{"formula": "zero-bias junction of w-Al0.67Sc0.33N(0001) with Ti-terminated TiN(111) on both sides", "case": "8 cation planes thick, ordered alloy with zigzag chains of the rarer cation, rock-salt TiN strained to fit the film, abrupt single-domain model, with Ru in place of the metal of the electrode's first plane at its top interface, polarized toward the top interface, at the interface that the polarization points away from", "xc": "r2SCAN+rVV10", "remark": "not checked against measurements; the electrode is strained by up to 5.6%", "areal density of N(film)–Ti(electrode) contacts [per nm²]": 25.3, "smallest interatomic separation between film-side N and electrode-side Ti [Å]": 2.22, "average length of interfacial contacts between N atoms of the film and Ti atoms of the electrode [Å]": 2.30, "areal density of Al(film)–Ti(electrode) contacts [per nm²]": 14.5, "smallest interatomic separation between film-side Al and electrode-side Ti [Å]": 2.62, "average length of interfacial contacts between Al atoms of the film and Ti atoms of the electrode [Å]": 2.87}